Au3Pd (space group P6_3/mmc), point defect Li_Pd, 1 of 6 replaced by DFT-HSE06 (remark: doubtful) -> ΔE_sub -1.07 eV
Ge15S2SbSe12Te2 (space group Cm) by DFT (LDA) -> calculated largest spacing between adjacent energy levels near the Fermi level 0.481 eV, calculated HOMO-LUMO energy gap ΔEHL 0.000 eV
Fe3PdTi4 (space group P4/mmm), neutral point defect Vac_Pd, 32-atom simulation cell by r2SCAN+rVV10 (remark: doubtful) -> electronic DOS in a window of about ±0.4 eV centered on the Fermi energy 0.728 states/eV per atom, degree of spin polarisation around EF -11.81 %, net spin magnetic moment per cell 4.365 μ_B, largest atomic spin magnetic moment 1.891 μ_B
CGaZr2 MAX phase, (11-20) surface plane, 8.2-Å-thick slab by EV93 -> calculated band gap 0.00 eV
Ag3GeSi2Y3 (space group P-62m), (10-10) surface plane, 6.0-Å-thick slab by MACE-MPA-0 (machine-learned potential) -> surface energy γ 1.41 J m⁻²
InSe3Y4 (space group I4/mmm), (100) surface plane, 8.7-Å-thick slab by r2SCAN+rVV10 (remark: doubtful) -> electronic DOS in a window of about ±0.2 eV centered on the Fermi energy 0.326 states/eV per atom
Zr3CN2 (space group P-6m2), neutral C interstitial, 36-atom cell by HSE12s -> electronic DOS in a window of about ±0.4 eV centered on the Fermi energy 0.229 states/eV per atom
Al2Ga2NP3 (space group R3m), (11-20) surface plane, 7.3-Å-thick slab by DFT-PBEsol -> surface energy γ 0.60 J m⁻²
Al3CoCuRh (space group Amm2), (010) surface plane, 4.1-Å-thick slab by DFT-PBEsol -> electronic DOS in a window of about ±0.2 eV centered on the Fermi energy 0.604 states/eV per atom
LaF3 (space group P63/m) by optPBE-vdW -> calculated largest spacing between adjacent energy levels near the Fermi level 6.431 eV, calculated HOMO-LUMO energy gap ΔEHL 6.431 eV [experimental value: LaF3 (P-3c1): band gap = 10.0 eV (approximate)]
C5Nb4V (space group C2/m), point defect S_C (next to 4 Nb and 2 V), 1 of 15 replaced by HISS -> electronic DOS in a window of about ±0.4 eV centered on the Fermi energy 0.262 states/eV per atom
RuFeIrSi (space group F-43m) by DFT-PBEsol -> unit cell dimension a 5.874 Å
CsPo (space group P6_3/mmc) by PET-MAD-S 1.6 (machine-learned potential) -> V/N 56.0 Å^3/atom
Sb6STe8 (space group Cm) by rVV10 -> compression modulus 34 GPa
Si4Ta3Ti3 (space group C2), point defect In_Si (site 3 of 3), 1 of 12 replaced by DFT-PBEsol -> electronic DOS in a window of about ±0.4 eV centered on the Fermi energy 0.407 states/eV per atom
NpS2 (space group P4/nmm) by DFT (LDA) -> electronic DOS in a window of about ±0.2 eV centered on the Fermi energy 1.964 states/eV per atom, degree of spin polarisation around EF 83.77 %, largest atomic spin magnetic moment 3.186 μ_B
Co3CuS8 (space group R-3), point defect Se_S (next to 3 Co and 1 S), 1 of 16 replaced by DFT-r2SCAN -> ΔE_sub 0.21 eV
GaSF (space group R3m), sheet, 1 layer by rVV10 (remark: doubtful) -> ionization potential 7.13 eV
Ga2PSb (space group I-42d), S substituting for P, 1 in 10 by DFT-r2SCAN -> calculated largest spacing between adjacent energy levels near the Fermi level 1.037 eV, calculated HOMO-LUMO energy gap ΔEHL 0.000 eV
MgCd4O5 (space group I-4), (100) surface, 3.9 Å film by SevenNet-l3i5 (machine-learned potential) -> surface energy γ 1.14 J m⁻²
Bi2CaCu (space group P4/nmm), point defect Sn_Bi (8-fold site), 1 of 16 replaced by PET-OMat-S (machine-learned potential) -> ΔE_sub 0.09 eV
CdF6LiRb2 (space group Fm-3m), point defect Mg_Li, 1 of 4 replaced by r2SCAN+D4 -> electronic DOS in a window of about ±0.4 eV centered on the Fermi energy 0.510 states/eV per atom
Co8Al (space group I4/mmm), (101) surface, 9.4 Å film by DFT-r2SCAN -> average nearest-neighbour interatomic distance 2.388 Å, film thickness measured between the outermost atomic centers 8.262 Å, minimum atomic pair distance r_min 2.343 Å
Ir4Pt5 (space group I4/mmm), (100) surface plane, 4.1-Å-thick slab by DFT-HSE06 -> vacuum work function 5.24 eV